Computed values

* TlAgAcBr5 (C2/c, #15): r2SCAN+rVV10 mean Bader charge (Tl) 0.71 e, mean Bader charge (Ag) 0.50 e, mean Bader charge (Ac) 2.17 e, mean Bader charge (Br) -0.68 e
* C3H7CoNO7 (P212121): r2SCAN+U+rVV10 mean Bader charge (N) -0.64 e, mean Bader charge (H) 0.35 e, mean Bader charge (Co) 1.48 e, mean Bader charge (C) 1.70 e, mean Bader charge (O) -1.20 e
* Cs2CuMgCl5 (Cmc21): r2SCAN+rVV10 mean Bader charge (Cs) 0.86 e, mean Bader charge (Cu) 0.62 e, mean Bader charge (Mg) 1.74 e, mean Bader charge (Cl) -0.82 e
* CsAl3S5 (P21/c): r2SCAN+rVV10 mean Bader charge (Cs) 0.85 e, mean Bader charge (Al) 2.35 e, mean Bader charge (S) -1.58 e